Calculated properties

| compound | symmetry | case | functional | remark | ionization potential (IP) [eV] |
|---|---|---|---|---|---|
| ScSbSe2Te | Cm | freestanding sheet, layer count 2 | N12 | doubtful | 3.73 |
| InGeS3 | P-31m | freestanding sheet, 1-layer | r2SCAN+D3(BJ)-ATM | - | 6.59 |
| SiP | R-3m | freestanding sheet, layer count 2 | mTASK | - | 5.67 |
| ThPo2Br2 | C2/m | (001) surface, 6.7 Å slab | HSEsol | doubtful: this k-mesh is coarse for a metal | 5.58 |
| Ca2PbBr6 | P-31m | (10-10) surface, 18.9 Å film | LDA | - | 6.62 |
| CsRbY2Se4 | P-6m2 | (11-20) surface, 4.2 Å slab | mBEEF | - | 5.40 |
| NaBGeO4 | I-4 | (100) surface, 4.8 Å film | mBEEF | - | 6.25 |
| GeSiN2O | Cc | (010) surface, 5.6 Å slab | r²SCAN | - | 6.58 |
| KAcSeTe | R3m | (11-20) surface, 4.6 Å slab | HSE | - | 5.30 |
| Na3AuO2 | P42/mnm | (100) surface, 9.7 Å slab | HSE | - | 4.35 |
| AgCrP2S6 | P2/c | freestanding sheet, layer count 2 | r2SCAN+rVV10 | not the ground state | 6.22 |
| Pt2PdSe6 | P-31m | freestanding sheet, 1-layer | HSE06+D3(BJ) | - | 6.00 |
| Al2Si2O7 | C2/m | (010) surface, 8.1 Å slab | r2SCAN+D3(BJ) | - | 7.86 |
| MnS6F2 | C2/m | freestanding sheet, layer count 2 | r2SCAN+rVV10 | not the ground state | 5.51 |
| TiSe | P-6m2 | (11-20) surface, 6.7 Å film | HSE | - | 3.86 |
| GaAl3P3As | P3m1 | (11-20) surface, 5.8 Å slab | GGA-PBEsol | - | 5.65 |